DFT results

- Rb$_2$Ag$_2$HfS$_4$ (C222, no. 21): HSE (remark: doubtful: it includes the strain energy of another functional's geometry) formation energy from the elements -1.15 eV per atom
- ordered Sn$_{0.125}$Si$_{0.875}$C (R3m, no. 160), +2% biaxial strain parallel to (0001): GFN1-xTB (tight binding) computed bandgap 1.85 eV
- MoNbAs$_3$ (C2/m, no. 12), -1.6% biaxial strain parallel to (100): GGA-PBEsol density of states within about 0.2 eV of the Fermi energy 0.484 states/eV per atom, strain-induced change in total energy 7.616 meV atom⁻¹, mean in-plane normal stress in the tension-positive convention -4.396 GPa
- NbTaInC (P-3m1): mBEEF volume per atom 15.4 Å^3/atom
- Pb2BiScBa2O9 (Cmmm, no. 65), cell parameters taken from Ba2ScBiTi2O9: HSE computed bandgap 3.36 eV
- C$_{14}$H$_8$S$_6$ (P2$_1$/c, no. 14), at 3 gigapascals: HSE06+D3(BJ) (remark: doubtful: the cell isn't fully relaxed) softest optical mode frequency at q = 0 (negative if unstable) 20.70 1/cm
- HgSnSe (P4/nmm, no. 129): GGA-PBEsol (remark: doubtful) RI at 589 nm 4.212, k at 589 nm 4.620
- Pt$_3$Pd$_2$In (Fddd, no. 70), -1% biaxial strain parallel to (001): r²SCAN (remark: doubtful) strain-induced change in total energy 2.860 meV atom⁻¹